Computed values

PBEsol on HSE06 geometries predicts that the Mg–vacancy pair (Vac_C–Mg_C) in cubic diamond (C) (charge -2, spin 1, about D3d symmetry, nucleus: C with 4 C at 1.50 to 1.55 Å, 1.5 Å from the atom with the most spin, mean of 12 alike) has an isotropic ¹³C hyperfine coupling a of -2.34 MHz, an axial ¹³C hyperfine coupling b (A∥ = a + 2b) of 0.67 MHz and a net spin on the atom (in its Voronoi cell) of 0.008 electrons.
r2SCAN on HSE06 geometries predicts that Ag on Si's site in 4H-SiC in P63mc (4H polytype, charge -1, spin 1, on the hexagonal site of Si, about C3v symmetry, nucleus: C with 3 Si at 1.80 to 1.81 Å and 1 Ag at 2.13 Å, 3.53 Å from the atom with the most spin) (remark: in a test radical the isotropic part was over 25% off the all-electron value) has an isotropic ¹³C hyperfine coupling a of -2.19 MHz and an axial ¹³C hyperfine coupling b (A∥ = a + 2b) of -0.76 MHz.